First-principles data

crystal	space group	system	method	remark	result
alpha-NaFeO2-type HfSrN2	-	-	HSEsol	-	computed minimum vertical band gap 1.741 eV
trigonal barium zirconium lead oxide (Ba3Zr2PbO9)	P-3m1	-2.25% (0001) biaxial strain, out-of-plane dimension fixed	GGA-PBEsol	-	lowest zone-centre optic mode frequency (negative when imaginary) -39.88 cm⁻¹; mean high-frequency relative permittivity 5.019; directionally averaged long-wavelength refractive index 2.240; birefringence (n_e − n_o) 0.014
monoclinic ScAs3Se4Te2	Cm	-	MACE-MPA-0+D3(BJ) (machine-learned potential)	-	incompressibility 22 GPa
TiRh2Al3	P4/mmm	-	GGA-PBEsol	without LO-TO splitting	maximum zone-center phonon frequency (no LO-TO splitting) 397 cm⁻¹